rocksalt mercury telluride in Fm-3m / DFT-PBE / DOS within ~0.2 eV of E_F 0.569 states/eV per atom / ⟨v_F⟩ 8.463 10⁵ m/s
AuBiH4 in Cmmm, at 4.5 GPa / LDA (VWN) / DOS within ~0.2 eV of E_F 0.208 states/eV per atom
cassiterite (tin dioxide), -1% biaxial strain in the (001) plane / SevenNet-l3i5 (machine-learned potential) / strain energy per atom 2.102 meV atom⁻¹ / mean biaxial stress (tension positive) -2.705 GPa
HfZrSi2O8 in I-4m2, +2.4% uniaxial strain along [100] / DFT-PBE / mean atomic volume 11.3 Å3/atom
CrTiNbN3 in P3m1 / PET-OMat-S (machine-learned potential) / incompressibility 245 GPa
Pb4Sn3Se7 in R-3m / MACE-MPA-0 (machine-learned potential) / mean atomic volume 29.1 Å3/atom
Mo2RuCo in P4/mmm, on the lattice of Ta2RuCo / DFT-PBEsol (remark: without LO-TO splitting) / highest optical phonon frequency at Γ 181 cm^-1
Al4Te2SeS in P31m / DFT (LDA) / average electron effective mass 0.51 m_e